Computed values

Compound	Symmetry	System	Theory	Lowest optical phonon at the zone centre (negative if imaginary) [cm⁻¹]
La$_{3}$YSc$_{2}$Se$_{3}$S$_{3}$	#8	cell parameters taken from La$_{3}$YLu$_{2}$Se$_{3}$S$_{3}$	PET-OMAD-S (machine-learned potential)	75.10